Computed values

At the MACE-MPA-0 (machine-learned potential) level, hexagonal Ni5 Zn1 in P-62m shows an elastic constant C44 of 56.45 GPa, a Poisson's ratio (Hill average) of 0.326, a longitudinal speed of sound in a polycrystal of 5.480 km/s, a transverse speed of sound in a polycrystal of 2.784 km/s and an elastic Debye temperature of 414.1 K.
At the MACE-MPA-0 (machine-learned potential) level, tetragonal ordered Sn0.25Ge0.5Si0.25Te2 in P-4 shows an elastic constant C44 of 10.26 GPa, a Poisson's ratio (Hill average) of 0.310, a longitudinal speed of sound in a polycrystal of 2.115 km/s, a transverse speed of sound in a polycrystal of 1.110 km/s and an elastic Debye temperature of 111.7 K.
At the PET-MAD-S 1.6 (machine-learned potential) level, tetragonal Nb5 Pt3 in P-4m2 shows an elastic constant C44 of 32.11 GPa, a Poisson's ratio (Hill average) of 0.363, a longitudinal speed of sound in a polycrystal of 4.404 km/s, a transverse speed of sound in a polycrystal of 2.041 km/s and an elastic Debye temperature of 266.8 K.
According to MACE-MPA-0 (machine-learned potential), tetragonal Ta5 V4 W1 in P4/mmm has an elastic constant C44 of 33.76 GPa, a Poisson's ratio (Hill average) of 0.383, a longitudinal speed of sound in a polycrystal of 4.417 km/s, a transverse speed of sound in a polycrystal of 1.923 km/s and an elastic Debye temperature of 256.4 K.
At the PET-MAD-S 1.6 (machine-learned potential) level, Ba2Mg2AsSbF2 in P4mm shows an elastic constant C44 of 27.70 GPa, a Poisson's ratio (Hill average) of 0.243, a longitudinal speed of sound in a polycrystal of 4.159 km/s, a transverse speed of sound in a polycrystal of 2.424 km/s and an elastic Debye temperature of 275.5 K.
At the PET-OMat-S (machine-learned potential) level, CrFe5Al2 in I4/mmm shows an elastic constant C44 of 139.8 GPa, a Poisson's ratio (Hill average) of 0.236, a longitudinal speed of sound in a polycrystal of 6.581 km/s, a transverse speed of sound in a polycrystal of 3.870 km/s and an elastic Debye temperature of 568.2 K.
According to PBEsol, Cd3Zn2Se4Te in R3m has an elastic constant C44 of 15.46 GPa, a Poisson's ratio (Hill average) of 0.348, a longitudinal speed of sound in a polycrystal of 3.667 km/s, a transverse speed of sound in a polycrystal of 1.769 km/s and an elastic Debye temperature of 197.6 K.
According to MACE-MPA-0 (machine-learned potential), rhombohedral Ir1 Mg2 O6 Zn1 in R3 has an elastic constant C44 of 29.80 GPa, a Poisson's ratio (Hill average) of 0.363, a longitudinal speed of sound in a polycrystal of 5.154 km/s, a transverse speed of sound in a polycrystal of 2.388 km/s and an elastic Debye temperature of 360.6 K.
According to PET-OMat-S (machine-learned potential), hexagonal Co1 Hf6 Te2 in P-62m has an elastic constant C44 of 70.16 GPa, a Poisson's ratio (Hill average) of 0.339, a longitudinal speed of sound in a polycrystal of 3.695 km/s, a transverse speed of sound in a polycrystal of 1.826 km/s and an elastic Debye temperature of 222.4 K.
At the MACE-MPA-0 (machine-learned potential) level, rhombohedral Cr3 Ge2 Mn3 in R32 shows an elastic constant C44 of 97.05 GPa, a Poisson's ratio (Hill average) of 0.211, a longitudinal speed of sound in a polycrystal of 5.590 km/s, a transverse speed of sound in a polycrystal of 3.385 km/s and an elastic Debye temperature of 480.8 K.
According to PET-OMat-S (machine-learned potential), TaCr2Ga in P4/mmm has an elastic constant C44 of 108.4 GPa, a Poisson's ratio (Hill average) of 0.256, a longitudinal speed of sound in a polycrystal of 4.982 km/s, a transverse speed of sound in a polycrystal of 2.855 km/s and an elastic Debye temperature of 389.2 K.
According to PET-OMat-S (machine-learned potential), Na2Ta2Se3S in P3m1 has an elastic constant C44 of 35.55 GPa, a Poisson's ratio (Hill average) of 0.251, a longitudinal speed of sound in a polycrystal of 4.186 km/s, a transverse speed of sound in a polycrystal of 2.415 km/s and an elastic Debye temperature of 294.4 K.
According to optPBE-vdW, Ru2NiAl in Fm-3m has an elastic constant C44 of 158.0 GPa, a Poisson's ratio (Hill average) of 0.312, a longitudinal speed of sound in a polycrystal of 6.125 km/s, a transverse speed of sound in a polycrystal of 3.199 km/s and an elastic Debye temperature of 451.7 K.
According to SevenNet-l3i5 (machine-learned potential), hexagonal ordered Hf2CTe0.5Se0.5 in P-6m2 has an elastic constant C44 of 57.86 GPa, a Poisson's ratio (Hill average) of 0.327, a longitudinal speed of sound in a polycrystal of 4.605 km/s, a transverse speed of sound in a polycrystal of 2.333 km/s and an elastic Debye temperature of 303.0 K.
At the PET-OMat-S (machine-learned potential) level, tetragonal Mn1 P2 Sr1 V1 in I-4m2 shows an elastic constant C44 of 41.46 GPa, a Poisson's ratio (Hill average) of 0.218, a longitudinal speed of sound in a polycrystal of 4.824 km/s, a transverse speed of sound in a polycrystal of 2.896 km/s and an elastic Debye temperature of 361.6 K.
At the PET-OMat-S (machine-learned potential) level, GaAl2B2As5 in R3m shows an elastic constant C44 of 44.35 GPa, a Poisson's ratio (Hill average) of 0.242, a Vickers hardness (empirical estimate) of 7.417 GPa, a longitudinal speed of sound in a polycrystal of 5.745 km/s, a transverse speed of sound in a polycrystal of 3.350 km/s and an elastic Debye temperature of 409.4 K.
At the PET-OMat-S (machine-learned potential) level, TiRh in P4/mmm shows an elastic constant C44 of 57.13 GPa, a Poisson's ratio (Hill average) of 0.367, a longitudinal speed of sound in a polycrystal of 5.533 km/s, a transverse speed of sound in a polycrystal of 2.532 km/s and an elastic Debye temperature of 344.7 K. In the lab, TiRh (phase not stated) shows a Debye temperature of 383 K (calorimetric).
At the SevenNet-l3i5 (machine-learned potential) level, Mn3Pb in P63/mmc (at 2 GPa) shows an elastic constant C44 of 66.35 GPa, a Poisson's ratio (Hill average) of 0.202, a longitudinal speed of sound in a polycrystal of 4.027 km/s, a transverse speed of sound in a polycrystal of 2.461 km/s and an elastic Debye temperature of 330.2 K.
According to PET-OMat-S (machine-learned potential), hexagonal Ge1 Ni1 Ti1 in P-62m has an elastic constant C44 of 97.00 GPa, a Poisson's ratio (Hill average) of 0.300, a longitudinal speed of sound in a polycrystal of 5.900 km/s, a transverse speed of sound in a polycrystal of 3.152 km/s and an elastic Debye temperature of 435.2 K.
According to PET-OMat-S (machine-learned potential), rhombohedral Ir7 La3 Pd2 in R-3m has an elastic constant C44 of 54.05 GPa, a Poisson's ratio (Hill average) of 0.339, a longitudinal speed of sound in a polycrystal of 4.197 km/s, a transverse speed of sound in a polycrystal of 2.073 km/s and an elastic Debye temperature of 260.5 K.
At the SevenNet-l3i5 (machine-learned potential) level, hexagonal Cu4 Pt1 Sr1 in P-6m2 shows an elastic constant C44 of 35.04 GPa, a Poisson's ratio (Hill average) of 0.341, a longitudinal speed of sound in a polycrystal of 3.862 km/s, a transverse speed of sound in a polycrystal of 1.899 km/s and an elastic Debye temperature of 248.4 K.
At the PET-MAD-S 1.6 (machine-learned potential) level, rhombohedral ordered Mg0.4Zn0.6S0.4Te0.6 in R3m shows an elastic constant C44 of 12.57 GPa, a Poisson's ratio (Hill average) of 0.335, a longitudinal speed of sound in a polycrystal of 4.099 km/s, a transverse speed of sound in a polycrystal of 2.044 km/s and an elastic Debye temperature of 229.3 K.
According to MACE-MPA-0 (machine-learned potential), trigonal Co4 Cu1 In3 in P3m1 has an elastic constant C44 of 50.69 GPa, a Poisson's ratio (Hill average) of 0.371, a longitudinal speed of sound in a polycrystal of 3.880 km/s, a transverse speed of sound in a polycrystal of 1.756 km/s and an elastic Debye temperature of 236.2 K.
According to PET-OMat-S (machine-learned potential), NiBeZn2S4 in I-42m has an elastic constant C44 of 39.38 GPa, a Poisson's ratio (Hill average) of 0.333, a longitudinal speed of sound in a polycrystal of 5.307 km/s, a transverse speed of sound in a polycrystal of 2.658 km/s and an elastic Debye temperature of 338.6 K.